## TaI3F6 (space group C2)
the Bethe-Salpeter equation (on r²SCAN's bands) results
Bethe-Salpeter binding energy E$_b$ of the first singlet exciton: 1.491 eV
splitting between the lowest singlet and the lowest bright exciton: 1243 meV
total oscillator strength f$_{tot}$ of the first bright exciton: 0.31 per nm³
ΔE$_{ST}$: 543.0 meV

## sodium orthoniobate (Na$_3$NbO$_4$) (space group C2/m, No. 12), gap: G0W0
the Bethe-Salpeter equation (on r²SCAN's bands) results
Bethe-Salpeter binding energy E$_b$ of the first singlet exciton: 1.859 eV
splitting between the lowest singlet and the first non-dark singlet: 194 meV
ΔE$_{ST}$: 496.3 meV